Simulation summary

rev-vdW-DF2//r²SCAN+rVV10 predicts that the etch step (*Si)GeCl3 + HCl(g) → *SiH + GeCl4(g) (HCl breaking the last Ge-Si back bond; once the site has reacted with 2 Cl2; Ge in place of the reacting Si atom) on Si(100)-(2×1) surface with every surface dimer terminated by one Cl per atom (1.18 nm² slab cell) (remark: r2SCAN+rVV10 missed its lab check on barriers; includes the strain of a crowded layer) has an activation barrier (from an intermediate) of 0.60 eV, a transition-state energy (relative to the separated reactants) of 0.11 eV and a reverse barrier (from the adsorbed products) of 2.39 eV.

RPBE//r²SCAN+rVV10 gives the reaction N-H* + HfCp(NMe2)3 → N-Hf(C5H5)(NMe2)2* + HNMe2 (first ligand exchange) on β-Si3N4(0001) terminated with 6.0 NH2 and 6.0 NH groups per nm² (in-plane supercell area 1.50 nm²) (remark: not checked against measurements; includes a rearrangement after desorption) a desorption energy of the gaseous product of -1.76 eV.

ωB97X-D3(BJ) predicts that gaseous Ru(CO)3(PMe3)⁻ (doublet, anion of: tricarbonyl(trimethylphosphine)ruthenium) has a Ru-C distance (center to ligand) of 1.900 Å, a Ru-P distance of 2.206 Å, a smallest C-Ru-C angle of 119 degrees, a largest C-Ru-C angle of 120 degrees and a C-Ru-P angle of 93 degrees.

r²SCAN+rVV10 predicts that the reaction O-H* + O-Hf(C5H5)(NMe2)2* → (O)2Hf(C5H5)(NMe2)* + HNMe2 (later ligand exchange; following O-H* + HfCp(NMe2)3 → O-Hf(C5H5)(NMe2)2* + HNMe2; the grafted Hf is bonded to two O of the surface) on hydroxylated m-ZrO2(-111) (4.5 bridging OH nm⁻²) (in-plane supercell area 1.33 nm²) has a Bader charge of the reacting O atom at the transition state of -1.30 e, a Bader charge of the reacting H atom at the transition state of 0.58 e, a Bader charge of the reacting Hf atom at the transition state of 2.47 e and a Bader charge of the reacting N atom at the transition state of -1.22 e.

LAK on r²SCAN geometries gives a Ga atom (bonded to 5 O; 2.44 Å from the defect) at an O vacancy holding two H (charge +2; as one H on metal and a hydroxyl; the missing O was bonded to 1 Ga and 3 Zn; nearest metals Ga at 1.7 Å, Zn at 2.1 Å, Zn at 2.2 Å, Zn at 2.7 Å and Ga at 3.0 Å) in amorphous In-Ga-Zn oxide (In:Ga:Zn = 1:3:2) (remark: such values missed their lab check; a learned potential made the glass; includes a lasting rearrangement of the glass) a quadrupole coupling C_Q of ⁷¹Ga of 17.7 MHz.

ωB97M-V//ωB97X-D3(BJ) gives gaseous MnCl(CO)5⁻ (anion of: pentacarbonylchloromanganese) a ground-state spin multiplicity of 2.

optB88-vdW//rev-vdW-DF2 predicts that the decomposition of surface-bound SiI3CH3 to surface-bound SiI2CH3 and iodine adatom on Cu(111) (remark: not checked against measurements) has a reaction energy (each species adsorbed separately) of -0.53 eV.

r²SCAN+rVV10 predicts that a pseudomorphic Ti film on Fe(100) (2-monolayer film) has a work function of 4.17 eV, a shortest distance from the first layer to substrate Fe of 2.64 Å, a Bader charge per atom of the first layer of 0.76 e, a magnitude of the top layer's Hirshfeld spin moment per atom of 1.01 μB and a top layer's d-band centre relative to the Fermi level of 1.29 eV.

ωB97M-V//ωB97X-D3(BJ) predicts that Mo(allyl)(g) + e⁻ → Mo(g) + allyl⁻(g) (remark: not checked against measurements) has a thermochemical threshold energy at 0 K of 1.28 eV.

r²SCAN ΔSCF on r²SCAN+rVV10 geometries predicts that a C atom (bonded to H and 2 C; C-C 1.39 to 1.46 Å) of intact adsorbed MgCp2 on O(2×1)/Mo(110) with threefold-hollow adsorption at θ_O = 0.5 (adsorbed at a surface density of 0.89 × 10¹⁴ per cm²) (remark: its lab check passed, but had no case like this; partly dissociated, with a bond stretched by over 18%) has a core-level C 1s binding energy (from the Fermi level, calibrated to one measured line) of 283.95 eV.

DFT (r2SCAN) gives Ta on Re's site in Re in P63/mmc a Bader charge of Ta of 1.23 e, a magnetic moment of Ta of 0.0 μB, a relaxation volume of 3.5 Å³ and a shortest Ta-Re distance of 2.78 Å.

r²SCAN ΔSCF on HSE06 geometries predicts that a Ga atom (bonded to 4 N at 1.95 to 1.97 Å; 4.9 Å from the defect's centre; 1.0 Å into the Al0.25Ga0.75N from the interface at the N face (000-1) of GaN) at interstitial H (charge -1; 0.3 Å into the Al0.25Ga0.75N from the interface at the N face (000-1) of GaN) in a stack of pseudomorphic Al0.25Ga0.75N on GaN(0001) (remark: atoms' shifts narrowly missed their lab check; one small model of the interface; the alloy is an ordered stand-in; includes this model's interface dipole) has a core-level Ga 2p binding-energy shift (relative to the mean line inside the GaN without the defect) of -0.27 eV.

PBEsol + Boltzmann transport with a constant mean free path gives YZnSn in P63/mmc (r2SCAN structure) (remark: not checked against measurements) a transverse orbital magnetoresistance Δρ/ρ (averaged over three axes, with field times mean free path at 100 T nm) of 1.4 %, a transverse orbital magnetoresistance Δρ/ρ (averaged over three axes, with field times mean free path at 1000 T nm) of 42 %, a longitudinal orbital magnetoresistance Δρ/ρ (averaged over three axes, with field times mean free path at 100 T nm) of 0.28 % and a longitudinal orbital magnetoresistance Δρ/ρ (averaged over three axes, with field times mean free path at 1000 T nm) of 4.5 %.

PBEsol on rescaled r²SCAN geometries predicts that a freestanding 0.88 nm thick membrane with (100) surface orientation, made of CoSi in P2_13 (16 atomic layers thick, both Co/Si surface layers 0.87 Å above the subsurface Co/Si layer as cut) (remark: not checked against measurements) has an excess energy over the bulk crystal (0 K) of 0.347 eV/atom and an excess energy per nominal surface area (0 K) of 2.31 J/m².

DFT (r2SCAN) gives an O atom (bonded to 2 In and 1 Ga; 3.40 Å from the defect) at an O vacancy holding one H (charge -1; as H on metal; the missing O was bonded to 1 In and 3 Ga; nearest metals Ga at 1.5 Å, Ga at 2.1 Å, Ga at 2.1 Å, In at 2.3 Å and In at 3.5 Å) in amorphous In-Ga oxide (In:Ga = 1:5) (remark: such values missed their lab check; a learned potential made the glass; metals trap two of the electrons, and in HSE06 such forms are almost never as stable as charge +1) a quadrupole coupling C_Q of ¹⁷O of 5.38 MHz and a field-gradient asymmetry η of 0.68.

LAK + Landauer transport gives the Mo-doped (20-21)[1-210] symmetric tilt grain boundary in hcp Ru (replacing Ru, 1.39 solute atoms per nm²) (remark: the same calculation in r2SCAN missed its lab check on pure metals' clean boundaries; may not be converged) a specific resistance added to the clean boundary's of 0.053 fΩ m², a specific resistance of 0.520 fΩ m², a mean electron reflection probability of 43.9 % and a Landauer conductance per area of 0.8444 ×10¹⁵ S/m².

transition-state theory on ωB97M-V//r²SCAN+rVV10 predicts that the etch step (*O)2Si(OH)2 + FNO(g) → (*O)2SiF(OH) + OH(NO)(g) (FNO replacing OH) on hydroxylated (0001) surface of α-quartz SiO2 with 9.7 geminal silanol groups nm⁻² (1.44 nm² slab cell) (remark: r2SCAN+rVV10 missed its lab check on barriers; a lower path may exist) has a log10 of the rate of crossing the barrier in s⁻¹ (from the gas at 1 Torr, per free site, 25 °C) of -8.1, a log10 of the rate of crossing the barrier in s⁻¹ (from the gas at 1 Torr, per free site, 250 °C) of -4.4, a log10 of the rate of crossing the barrier in s⁻¹ (from the gas at 1 Torr, per free site, 600 °C) of -2.3, a log10 of the rate constant of crossing the barrier in s⁻¹ (from the adsorbed state, 25 °C) of -1.8, a log10 of the rate constant of crossing the barrier in s⁻¹ (from the adsorbed state, 250 °C) of 3.5 and a log10 of the rate constant of crossing the barrier in s⁻¹ (from the adsorbed state, 600 °C) of 6.2.

ωB97M-V//ωB97X-D3(BJ) predicts that the dissociation of gaseous C6F14⁺ into CF3CF2CF2CF2CF2CF2 and F⁺ (parent molecule: perfluorohexane) (remark: not checked against measurements) has a dissociation energy at 0 K of 11.05 eV.

DFT (r2SCAN) gives an O atom (of a hydroxyl; neighbours Ga at 1.95 Å (which has 4 O), Zn at 2.19 Å (4 O), In at 2.39 Å (6 O); H at 0.972 Å; 0.97 Å from the defect) at interstitial H (charge -1; as a hydroxyl; nearest metals In at 2.5 Å, Ga at 2.5 Å, Ga at 2.6 Å, Zn at 2.6 Å and In at 3.1 Å) in low-density amorphous InGaZnO4 (5.53 g/cm³) (remark: such values missed their lab check; a learned potential made the glass; metals trap two of the electrons, and in HSE06 such forms are almost never as stable as charge +1; includes a lasting rearrangement of the glass) a quadrupole coupling C_Q of ¹⁷O of -5.98 MHz and a field-gradient asymmetry η of 0.35.

scalar-relativistic PBE0 predicts that a free pair of neutral silicon and zinc atoms (lowest state found, E(AB) − E(A) − E(B)) (remark: not checked against measurements) has an interaction energy (0.5 Å apart) of 818.5 eV, an interaction energy (0.6 Å apart) of 479.2 eV, an interaction energy (0.7 Å apart) of 278.3 eV, an interaction energy (0.8 Å apart) of 161.5 eV, an interaction energy (0.9 Å apart) of 97.47 eV and an interaction energy (1 Å apart) of 61.50 eV.

hybrid DFT (HSE06) predicts that the Mg interstitial in zeta-Nb2O5 (using elemental reference phases for the atomic chemical potentials) (remark: a lower state may be missing; not checked against measurements) has a formation energy with Fermi level in mid gap of -5.16 eV, a most stable charge with Fermi level in mid gap of 2 e and a formation energy with Fermi level at valence band top (charge +2) of -9.33 eV.

RPBE on rescaled rev-vdW-DF2 geometries gives Zn substituting for one W atom at a depth of 1.5 Å in W(100) (remark: the same calculation in rev-vdW-DF2 missed its lab check on pure metals) a substitution energy (Zn taken from solid Zn, W returned to solid W) of 1.33 eV and a segregation energy (from the like site 4.6 Å deep, negative if this site is favored) of -0.12 eV.

DFT (r2SCAN) gives an In atom (bonded to 6 O at 2.09 to 2.31 Å) in amorphous In-Ga-Zn-O (In:Ga:Zn = 1:1:2) (pristine structure from quench run 1) (remark: such values missed their lab check, which had only other elements; a learned potential made the glass; the sign means little, as η is near 1) a quadrupole coupling C_Q of ¹¹⁵In of 221 MHz and a field-gradient asymmetry η of 0.96.

r²SCAN on r²SCAN+rVV10 geometries predicts that the reaction Si-O + H2 → Si-H + H-O of one molecule with one Si-O bond in bridged organosilica glass (SiCOH) with 25% CH2 and 75% O bridges (simulated as Si32C16O48H32) (for one 1.62 Å Si–O bond selected for low product energy, attacked Si coordinated by 4 O, leaving O by 2 Si, Si–O–Si angle 162°) (remark: barely checked against measurements; the glass is a bond-switching model; probably about 0.2 eV too low, to judge by coupled cluster on molecules) has a transition-state energy (relative to the free gas and the empty glass) of 2.46 eV and an activation barrier (from the molecule's lowest state beside the bond) of 2.46 eV.